Q: What does PET-OMAD-S (machine-learned potential) give for KSr2AsI2 (#187)?
A: The min. optical phonon freq. at Γ (imag. as negative) is 45.35 1/cm.

Q: What does DFT (PBEsol) give for ScP (#194) (with the lattice vectors of TiP)?
A: The min. optical phonon freq. at Γ (imag. as negative) is 152.9 1/cm.

Q: What does MACE-MPA-0 (machine-learned potential) give for Sn4ZnSe5 (I4/mmm)?
A: The min. optical phonon freq. at Γ (imag. as negative) is -109.7 1/cm.

Q: What does PET-OMat-S (machine-learned potential) give for Ca2NiH4 (#65)?
A: The min. optical phonon freq. at Γ (imag. as negative) is -275.6 1/cm.

Task: estimate the PBE+D3(BJ) result for tetragonal BiOCl (P4/nmm).
Answer: min. optical phonon freq. at Γ (imag. as negative) 69.65 1/cm and average electronic part of the relative permittivity 6.152

Q: What does DFT (LDA) give for a two-dimensional crystal of NbSe2 (strained +0.75% along both in-plane axes)?
A: The min. optical phonon freq. at Γ (imag. as negative) is 125.9 1/cm.

Q: What does MACE-MPA-0 (machine-learned potential) give for Fe2PtPd (P4/mmm)?
A: The min. optical phonon freq. at Γ (imag. as negative) is 103.5 1/cm.

Task: estimate the DFT (PBE) result for Mg3CdZn2Se6 (#156) (applied [1-100]–[0001] shear of +2.25%).
Answer: min. optical phonon freq. at Γ (imag. as negative) 24.94 1/cm